Calculated properties

1. columbium carbide (Fm-3m), vacancy-mediated Bi diffusion, C-site substitutional–vacancy pair, vacancy also on the C site: optB86b-vdW on r²SCAN geometries (remark: not checked against measurements) solute-vacancy binding energy (positive if they attract) 0.11 eV
2. niobium diboride (P6/mmm), vacancy-mediated Re diffusion, Nb-site substitutional–vacancy pair, vacancy also on the Nb site: RPBE on r²SCAN geometries (remark: not checked against measurements) solute-vacancy binding energy (positive if they attract) 0.17 eV
3. ZrC (Fm-3m), Cd migration by the vacancy mechanism, on Zr's site, paired with a vacancy of Zr: PBEsol on r²SCAN geometries (remark: not checked against measurements) solute-vacancy binding energy (positive if they attract) 3.86 eV
4. WC (P-6m2), La migration by the vacancy mechanism, on W's site, paired with a vacancy of W: RPBE on r²SCAN geometries (remark: not checked against measurements; may not be converged with the cell's size) solute-vacancy binding energy (positive if they attract) 2.58 eV
5. Ti2CN (I41/amd), vacancy-mediated Mn diffusion, alloy with ordered site occupancy, diffusing atom at a Ti lattice site, forming a pair with a missing Ti atom: RPBE on r²SCAN geometries (remark: not checked against measurements) solute-vacancy binding energy (positive if they attract) 0.32 eV
6. niobium subnitride (P-31m), vacancy-mediated K diffusion, Nb-site substitutional–vacancy pair, vacancy also on the Nb site: r2SCAN (remark: not checked against measurements) solute-vacancy binding energy (positive if they attract) 1.66 eV
7. OsAl (Pm-3m), vacancy-mediated Si diffusion, Al-site substitutional–vacancy pair, vacancy also on the Al site: optB86b-vdW on r²SCAN geometries (remark: not checked against measurements; in the lowest pair an atom of Os has filled the Al vacancy and left its own site empty) solute-vacancy binding energy (positive if they attract) 0.00 eV
8. molybdenum monocarbide (P-6m2), vacancy-mediated Re diffusion, Mo-site substitutional–vacancy pair, vacancy also on the Mo site: optB86b-vdW on r²SCAN geometries (remark: not checked against measurements; a structure wasn't relaxed in its final electronic state) solute-vacancy binding energy (positive if they attract) 0.08 eV
9. Ni2Al3 (P-3m1), Rh migration by the vacancy mechanism, on Ni's site, paired with a vacancy of Ni: RPBE on r²SCAN geometries (remark: not checked against measurements) solute-vacancy binding energy (positive if they attract) 0.04 eV
10. IrAl (Pm-3m), vacancy-mediated Zn diffusion, Ir-site substitutional–vacancy pair, vacancy also on the Ir site: PBEsol on r²SCAN geometries (remark: not checked against measurements) solute-vacancy binding energy (positive if they attract) 0.01 eV
11. RhAl (Pm-3m), Y migration by the vacancy mechanism, on Rh's site, paired with a vacancy of Rh: PBEsol on r²SCAN geometries (remark: not checked against measurements; may not be converged with the cell's size) solute-vacancy binding energy (positive if they attract) 0.36 eV
12. cobalt disilicide (Fm-3m), vacancy-mediated Os diffusion, Co-site substitutional–vacancy pair, vacancy also on the Co site: PBEsol on r²SCAN geometries (remark: not checked against measurements; the host rearranges differently round the pair and the lone vacancy) solute-vacancy binding energy (positive if they attract) 0.15 eV
13. AuAl2 (Fm-3m), Y migration by the vacancy mechanism, on Al's site, paired with a vacancy of Al: RPBE on r²SCAN geometries (remark: not checked against measurements; may not be converged with the cell's size) solute-vacancy binding energy (positive if they attract) 0.60 eV
14. dinickel silicide (Pnma), vacancy-mediated Al diffusion, substitutional on the Ni site, paired with a Ni vacancy, b < a < c setting: PBEsol on r²SCAN geometries (remark: not checked against measurements) solute-vacancy binding energy (positive if they attract) 0.21 eV
15. tungsten hemicarbide (P-31m), vacancy-mediated Y diffusion, W-site substitutional–vacancy pair, vacancy also on the W site: optB86b-vdW on r²SCAN geometries (remark: not checked against measurements) solute-vacancy binding energy (positive if they attract) 0.38 eV
16. molybdenum monophosphide (P-6m2), vacancy-mediated W diffusion, Mo-site substitutional–vacancy pair, vacancy also on the Mo site: r2SCAN (remark: not checked against measurements; a structure wasn't relaxed in its final electronic state) solute-vacancy binding energy (positive if they attract) 0.13 eV
17. niobium disilicide (P6222), vacancy-mediated Rh diffusion, Si-site substitutional–vacancy pair, vacancy also on the Si site: PBEsol on r²SCAN geometries (remark: not checked against measurements) solute-vacancy binding energy (positive if they attract) 0.57 eV
18. tantalum disilicide (P6222), vacancy-mediated Ga diffusion, Si-site substitutional–vacancy pair, vacancy also on the Si site: optB86b-vdW on r²SCAN geometries (remark: not checked against measurements) solute-vacancy binding energy (positive if they attract) 0.00 eV
19. RuTi (Pm-3m), vacancy-mediated Ca diffusion, Ti-site substitutional–vacancy pair, vacancy also on the Ti site: PBEsol on r²SCAN geometries (remark: not checked against measurements; may not be converged with the cell's size) solute-vacancy binding energy (positive if they attract) -0.12 eV
20. vanadium(III) nitride (P-6m2), vacancy-mediated Pt diffusion, N-site substitutional–vacancy pair, vacancy also on the N site: RPBE on r²SCAN geometries (remark: not checked against measurements; may not be converged with the cell's size) solute-vacancy binding energy (positive if they attract) 1.20 eV
21. TiAl3 (I4/mmm), Y migration by the vacancy mechanism, on Al's site, paired with a vacancy of Al: r2SCAN (remark: not checked against measurements) solute-vacancy binding energy (positive if they attract) 0.54 eV
22. ruthenium monosilicide (Pm-3m), vacancy-mediated In diffusion, Si-site substitutional–vacancy pair, vacancy also on the Si site: r2SCAN (remark: not checked against measurements) solute-vacancy binding energy (positive if they attract) 0.05 eV
23. titanium monosilicide (Pnma), vacancy-mediated Sn diffusion, substituting for Si, with an Si vacancy partner, cell setting b < c < a: optB86b-vdW on r²SCAN geometries (remark: not checked against measurements) solute-vacancy binding energy (positive if they attract) 0.58 eV
24. zirconium disilicide (Cmcm), vacancy-mediated Ir diffusion, replacing Si, paired with a vacancy on the Si sublattice, axis lengths c < a < b: PBEsol on r²SCAN geometries (remark: not checked against measurements) solute-vacancy binding energy (positive if they attract) -0.22 eV